{"formula": "ScTeI", "sg": "Pmmn", "case": "sheet, 2 layers", "xc": "HSE06+D3", "electron affinity [eV]": 4.1}
{"formula": "NaYTl2Cl6", "sg": "R-3", "case": "(11-20) surface, 11.3 Å film", "xc": "HSE06", "electron affinity [eV]": 2.8}
{"formula": "ordered Mg₀.₄Zn₀.₆S₀.₄Te₀.₆(112̄0) surface", "sg": "R3m", "case": "4.2 Å thick film", "xc": "PBEsol", "electron affinity [eV]": 3.1}
{"formula": "InGa3Se4", "sg": "P2/m", "case": "sheet, 1 layer", "xc": "LDA", "remark": "doubtful", "electron affinity [eV]": 4.5}
{"formula": "ordered AlAs₀.₆Sb₀.₄(112̄0) surface", "sg": "R3m", "case": "8.3 Å thick film", "xc": "r2SCAN", "electron affinity [eV]": 4.1}
{"formula": "ordered TlCl₀.₆Br₀.₄(010) surface", "sg": "C2/m", "case": "4.4 Å thick film", "xc": "LDA", "electron affinity [eV]": 2.3}
{"formula": "ordered In₀.₅Ga₀.₅S₀.₅Se₀.₅(100) surface", "sg": "Pmn2₁", "case": "3.9 Å thick film", "xc": "HSE06+D3(BJ)", "electron affinity [eV]": 4.2}
{"formula": "Bi2 Se2 Te1", "case": "S at the Se position (3-fold site) in a sheet, S doping level: 7.14%", "xc": "BLYP", "remark": "doubtful", "electron affinity [eV]": 4.1}
{"formula": "Cd1 F6 Hf1(001) surface", "sg": "Fm3̄m", "case": "4.2 Å thick film", "xc": "r2SCAN", "electron affinity [eV]": 4.5}
{"formula": "CdSnWO6", "sg": "P42nm", "case": "(100) surface, 9.7 Å film", "xc": "r2SCAN", "electron affinity [eV]": 5.2}
{"formula": "ZnSe", "sg": "P42/mnm", "case": "(101) surface, 10.4 Å film", "xc": "rev-vdW-DF2", "electron affinity [eV]": 4.1, "expt.": "ZnSe (F-43m): electron affinity 3.9 eV"}
{"formula": "O4 Ti1 V1(010) surface", "sg": "Imm2", "case": "5.6 Å thick film", "xc": "HSEsol", "electron affinity [eV]": 4.5}